Calculated properties

| Crystal | Symmetry | Theory | Result | experimental value |
|---|---|---|---|---|
| Pb₇C₂ | No. 2 | r2SCAN meta-GGA | magnetic moment 0.0 μB per atom | - |
| AlPO₄ | No. 4 | r2SCAN meta-GGA | formation energy -2.9 eV per atom | AlPO4 (phase not stated): formation enthalpy -2.9949 eV/atom (single crystal, 298 K) |
| Pt2MnGa | I4/mmm | DFT-LDA | twist of the spin spiral, by the generalised Bloch theorem 91 ° per nm | - |
| FePO4 | P-1 | r2SCAN+U | energy above competing phases 241 meV/atom | - |